DFT results

At the r²SCAN+D3 level, NbAsO4 in P21/c shows an exfoliation energy of 32.2 meV/Å² and an exfoliation energy without the dispersion term of 16.5 meV/Å². According to r²SCAN+D4, H2 Hf2 N3 in #12 has a magnetic moment of 0.00 μB per atom. At the r2SCAN level, La1 N3 Zr2 in #194 shows a volume of 13.7 Å³ per atom. According to r²SCAN+rVV10, Bi1 La2 Ni1 in #62 has a formation energy of -0.79 eV per atom. At the HSE06 with spin-orbit coupling level, AlTe (aluminum monotelluride) in #194 shows a calculated band gap of 1.38 eV. According to r2SCAN, Gd1 Li1 Mg14 Se16 in #139 has a volume of 20.9 Å³ per atom. At the r2SCAN level, Bi₁₂ZnO₂₀ sillenite (remark: the magnetic order is undecided) shows a largest atomic moment of 0.12 μB, a magnetisation of 0.04 T, a size of the spin polarisation at Fermi level of 56 % and a lead of parallel spins over the best other order of 2 meV per magnetic atom. At the r2SCAN level, Be2ZnP6 in P-1 shows a volume of 17.1 Å³ per atom. At the r2SCAN level, Ba1 Na1 O6 Sb1 Zr1 in #131 shows a bulk modulus of 169 GPa. According to r²SCAN+rVV10, Hg12 S14 Sr3 Te1 in #5 has a formation energy of -0.65 eV per atom. At the HSE06 level, As7 Bi1 Ga8 in #216 shows a calculated band gap of 0.57 eV. According to r2SCAN, La1 Mo6 Te8 in #148 has a density of 7.49 g/cm³, an energy above competing phases of 33 meV/atom, a cohesive energy of 4.23 eV/atom and a states at Fermi level of 0.66 per eV per atom.